Formula & Space group & Method & Surface formation energy [J/m^2] \\
\hline
(010) orthorhombic ZnCu$_2$SiTe$_2$Se$_2$ surface & Fmm2, No. 42 & r2SCAN+rVV10 & 0.64 \\
(111) tetragonal In$_6$AgBa surface & P4/mmm, No. 123 & r2SCAN meta-GGA & 0.58 \\